First-principles data

When gaseous Mg(EtCp)F (name: (ethylcyclopentadienyl)fluoromagnesium) is calculated with ωB97X-D3(BJ), the net Hirshfeld charge on the Mg atom is 0.61 e, the stockholder (Hirshfeld) charge on the ethylcyclopentadienyl ligand is -0.16 e and the net Hirshfeld charge on the F atom is -0.45 e.
When gaseous Mg(EtCp)(NH2) (name: amido(ethylcyclopentadienyl)magnesium) is calculated with ωB97X-D3(BJ), the net Hirshfeld charge on the Mg atom is 0.56 e, the stockholder (Hirshfeld) charge on the ethylcyclopentadienyl ligand is -0.19 e and the amido ligand charge (Hirshfeld) is -0.36 e.